Computed values

1. polar o-ZrO2 co-doped with cation-site La (3.12%) and anion-site Cl (1.56%), stress-free, one quasi-random Zr31LaO63Cl cell, single domain, axis 1 the long one and 3 along the polarization as counted from fluorite: r2SCAN+rVV10 (remark: not checked against measurements) elastic modulus C11 351 GPa, elastic modulus C22 364 GPa, elastic modulus C33 356 GPa, elastic modulus C23 121 GPa, elastic modulus C13 100 GPa, elastic modulus C12 139 GPa
2. w-GaN:La with La at 41.7% of cation sites, stress-free, one quasi-random Ga28La20N48 cell, single domain: HSE06 hybrid DFT (remark: not checked against measurements) elastic modulus C11 145 GPa, elastic modulus C12 89 GPa, elastic modulus C13 92 GPa, elastic modulus C33 178 GPa, elastic modulus C44 37 GPa